DFT results

compound  space group  case  theory  a [angstrom]  b lattice parameter [angstrom]  unit-cell parameter c [angstrom]  D_calc [g/cm^3]  mean nearest-neighbour distance [angstrom]  shortest C nearest-neighbour distance [angstrom]
triclinic C18H12N2Se2  #2  under 2 GPa  rVV10  3.372  7.867  12.67  2.107  1.199  1.086